Calculated properties

We ran HSE06 on an O atom (bonded to 3 Al at 1.81 to 1.85 Å; 2.6 Å from the defect's centre; 5.0 Å into the amorphous Al2O3 from the interface at the Ga face (0001) of GaN) at an O vacancy (charge +2; 3.6 Å into the amorphous Al2O3 from the interface at the Ga face (0001) of GaN) in a stack of Al2O3 on (0001)-oriented GaN (remark: one small model of the interface; the glass has partly ordered; includes a wider rearrangement of the stack) and found that its intrinsic-atomic-orbital (IAO) charge of O (ground state) is -0.88 e.